Calculated properties

Q: What does TM give for the W-Co compound WCo2 (Fd-3m) (no spin)?
A: The density of states N(E) averaged over approximately EF ± 0.2 eV is 1.599 states/eV per atom.

Q: What does rVV10 give for RuPd3Pt2Si3 (Amm2)?
A: The density of states N(E) averaged over approximately EF ± 0.2 eV is 0.519 states/eV per atom.

Q: What does HSE12 give for ordered Zr0.8Ti0.2Mg (P4/mmm) (+2% biaxial strain in the (001) plane, other dimensions held)?
A: The density of states N(E) averaged over approximately EF ± 0.2 eV is 0.324 states/eV per atom.

Task: estimate the MS0 result for Co3Ir2Si5 (cobalt iridium silicide) (C2/m) (+1.6% uniaxial strain along [100]).
Answer: density of states N(E) averaged over approximately EF ± 0.2 eV 0.410 states/eV per atom

Task: estimate the HSE06 result for Li4MnTe4 (lithium manganese telluride) (I-42m).
Answer: density of states N(E) averaged over approximately EF ± 0.2 eV 0.306 states/eV per atom, DOS spin polarization near EF 99.80 % and highest spin magnetic moment among all atomic sites 4.216 μ_B

Task: estimate the r2SCAN-L result for MnAl2Ge (manganese aluminum germanide) (P6_3/mmc).
Answer: density of states N(E) averaged over approximately EF ± 0.2 eV 0.472 states/eV per atom

Task: estimate the HSE06 result for ordered MnIr2In0.5Al0.5 (P4/mmm).
Answer: density of states N(E) averaged over approximately EF ± 0.2 eV 0.297 states/eV per atom, DOS spin polarization near EF 53.38 % and highest spin magnetic moment among all atomic sites 4.258 μ_B

Task: estimate the r²SCAN result for the Co-Pd compound Co3Pd5 (P4/mmm) (+3% biaxial strain in the (001) plane).
Answer: density of states N(E) averaged over approximately EF ± 0.2 eV 0.817 states/eV per atom, DOS spin polarization near EF -69.34 %, highest spin magnetic moment among all atomic sites 2.259 μ_B, local orbital moment on the most magnetic species 0.107 μ_B, strain energy per atom 14.33 meV per atom and avg. in-plane stress (+ = tension) 4.742 GPa

Task: estimate the r2SCAN-L result for PtCu2Te6 (platinum copper telluride) (P-31m).
Answer: density of states N(E) averaged over approximately EF ± 0.2 eV 0.486 states/eV per atom

Task: estimate the GGA-PBEsol result for the Cu-Al compound Cu5Al2 (I4/mmm) (at 2.5 GPa).
Answer: density of states N(E) averaged over approximately EF ± 0.2 eV 0.260 states/eV per atom

Task: estimate the GGA-PBEsol result for Cu7Si2 (copper silicide) (P-3m1) (at 6 GPa).
Answer: density of states N(E) averaged over approximately EF ± 0.2 eV 0.234 states/eV per atom

Task: estimate the GGA-PBEsol result for the Sr-Mg-Ga compound SrMgGa4 (P-6m2).
Answer: density of states N(E) averaged over approximately EF ± 0.2 eV 0.271 states/eV per atom